r²SCAN run on PdPt [R-3m, no. 166] finished: density of states within about 0.2 eV of the Fermi level = 1.852 states/eV per atom, mean Fermi velocity = 3.394 10⁵ m/s
HSE run on AlCu2Sc3 [P4/mmm, no. 123] finished: density of states within about 0.2 eV of the Fermi level = 0.491 states/eV per atom
optB88-vdW run on Pd8Te [I4/mmm, no. 139], -1% [001] uniaxial strain finished: density of states within about 0.2 eV of the Fermi level = 1.052 states/eV per atom
AM05 run on WMo5 [P-3m1] finished: density of states within about 0.2 eV of the Fermi level = 0.592 states/eV per atom